Task: estimate the DFT-r2SCAN result for a (001)-oriented surface of orthorhombic molybdenum monoboride (4.6 Å film) (remark: doubtful: it includes the strain energy of another functional's geometry).
Answer: surface energy per unit area 3.5 J/m²

Q: What does DFT-PBE give for the (110) surface of CuInTe2 (space group I-42d) (6.7 Å film)?
A: The electron affinity (EA) is 4.3 eV.